Computed values

| Formula | Case | Method | Remark | Formation energy referenced to solid Ru and gas-phase H2O and H2 [eV] | Change in adsorbate binding energy from the clean surface (positive = weakened, negative = strengthened) [eV] |
|---|---|---|---|---|---|
| RuO adsorbed on Ru(0001) with an Si precoverage of 15.7 nm⁻² | cell cross-section 1.02 nm^2 | optB88-vdW//rev-vdW-DF2 | the same calculation in rev-vdW-DF2 missed its lab check on clean surfaces; the layer is metastable | -0.25 | -1.33 |